| formula | case | theory | remark | initial-state O 1s binding-energy shift (relative to its element's mean in the defect-free film) [eV] | initial-state O 1s binding-energy shift (relative to the same atom without the defect) [eV] |
|---|---|---|---|---|---|
| InGaZnO4 with an amorphous structure | O atom (bonded to 2 In and 1 Ga; 3.80 Å from the defect) at an O vacancy holding two H (charge +2; as one H on metal and a hydroxyl; the missing O was bonded to 3 In; nearest metals In at 2.0 Å, In at 2.1 Å, In at 2.3 Å, Zn at 3.1 Å and In at 3.2 Å) | DFT (r2SCAN) | not checked against measurements; a learned potential made the glass; without the cell's charged background, about 0.2 eV higher per unit of positive charge; with the core hole its sign may differ | -0.19 | -0.38 |